Sr2PtSnO6 [P21/c]
functional: r²SCAN
elastic modulus c46: -5.0 GPa

K2NaN3H6 [P4_2/m]
functional: r²SCAN
band gap pressure coefficient: 129 meV/GPa
calculated dE_g/d ln V: -2.31 eV
calculated aV (lowest direct gap): -2.49 eV
modulus of hydrostatic compression: 18.0 GPa

C12H7BrN2O2S [P-1]
functional: r²SCAN+rVV10
elastic modulus c11: 19.2 GPa
elastic modulus c12: 9.3 GPa
elastic modulus c13: 8.0 GPa
elastic modulus c22: 23.1 GPa
elastic modulus c23: 9.5 GPa
elastic modulus c33: 23.6 GPa

CoCuAs [P4/nmm]
functional: r²SCAN
spectral reflectance R(λ) at 450 nm: 43 %
spectral reflectance R(λ) at 550 nm: 45 %
spectral reflectance R(λ) at 633 nm: 47 %
spectral reflectance R(λ) at 650 nm: 49 %

Ti2MnO5 [Cmcm]
functional: r²SCAN+U
shear elastic modulus: 66.0 GPa
tensile modulus: 176 GPa
Poisson's ratio (μ): 0.34
ρ: 4.04 g/cm3
modulus of hydrostatic compression: 178 GPa
universal anisotropy: 0.21

Hf4CuSi4 [C2/m]
functional: r²SCAN
Fermi-level density of states: 0.32 per eV per atom

InAg3F7 [Cm]
functional: HSE
magnitude of the largest Ag magnetic moment within atomic spheres: 0.33 μ_B
magnitude of the largest F magnetic moment within atomic spheres: 0.14 μ_B

NiFeLaP2 [I-4m2]
functional: r²SCAN
normalized first moment of the occupied Ni 3d projected density of states about EF: -2.39 eV
P 3p orbital occupancy per atom: 3.8
normalized first moment of the occupied P 3p projected density of states about EF: -4.21 eV